Simulation summary

- ordered Rb3Ta0.5Nb0.5Se3Te (space group Cm): HSE06 hybrid DFT mean distance from Nb to its 4 nearest neighbours 2.455 Å, mean distance from Ta to its 4 nearest neighbours 2.455 Å